Simulation summary

compound  symmetry  method  result
rhombohedral CTe14  R-3m, #166  r2SCAN+D3(BJ)  volume 40 Å³ per atom
orthorhombic MgZn5SiO8  Immm, #71  SevenNet-0 (machine-learned potential)  shear modulus (Hill average) 51.11 GPa; Young's modulus (Hill average) 137.0 GPa; Poisson's ratio (Hill average) 0.341; longitudinal speed of sound in a polycrystal 6.243 km/s; transverse speed of sound in a polycrystal 3.070 km/s; elastic Debye temperature 470.9 K
thiourea (CH4N2S) phase VI  -  DFT-LDA  calculated smallest direct gap 3.251 eV
Sr3Ca3As4Sb2  P-62m  PET-OMAD-S+D3(BJ) (machine-learned potential)  elastic constant C44 32.16 GPa; Poisson's ratio (Hill average) 0.282; longitudinal speed of sound in a polycrystal 4.101 km/s; transverse speed of sound in a polycrystal 2.260 km/s; elastic Debye temperature 245.9 K